First-principles data

r²SCAN run on Si substituting for Al at the coincidence interface of Al3Sc(111) with Si-terminated 3C-SiC(111), site of lowest segregation energy, one solute atom per 1.16 nm², near-coincidence match of 4:13 surface cells, in-plane rotation 13.9°, misfit accommodated by straining SiC 4.1% and 4.1% (remark: an idealized interface, with no sites tried inside the SiC) finished: V_Voronoi of the Si solute = 17.7 Å³